DFT results

harmonic transition-state theory on RPBE//rev-vdW-DF2 gives the elementary step CH₂CHCCH* + * → CHCHCCH* + H* on Ru(101̄5) a log10 of the forward rate constant in s⁻¹ (200 °C) of 8.3, a log10 of the forward rate constant in s⁻¹ (300 °C) of 9.1, a log10 of the forward rate constant in s⁻¹ (400 °C) of 9.7, a log10 of the backward rate constant in s⁻¹ (300 °C, per site at unit coverages) of 7.5 and a log10 of the reaction probability per collision from the gas (300 °C) of 0.0.
harmonic transition-state theory on RPBE//rev-vdW-DF2 predicts that loss of one Br atom from adsorbed SiBr₃I to the surface, forming SiBr₂I* and Br*, on Si-terminated WSi₂(112) in the tetragonal phase (remark: an adsorbate has partly split; the barrier may be far too high, as the path may not begin at the reactant's lowest pose; the saddle is mainly another motion than the bond's breaking; the reactant is unbound in this method, so this means little) has a log10 of the forward rate constant in s⁻¹ (200 °C) of 7.7, a log10 of the forward rate constant in s⁻¹ (300 °C) of 8.5 and a log10 of the forward rate constant in s⁻¹ (400 °C) of 9.1.